Simulation summary

At the HISS level, F occupying the oxygen site in underdense a-InGaZnO4 (ρ = 5.53 g cm⁻³) (at an O site originally bonded to Zn at 1.98 Å, In at 2.15 Å, In at 2.40 Å, In at 2.40 Å) (remark: a learned potential made the glass; not checked against measurements; one site in one model) shows a Fermi level, counted upwards from the conduction band minimum, at which the ion takes two electrons and parts into a neutral O vacancy and a distant ion (charge +1) of 0.20 eV.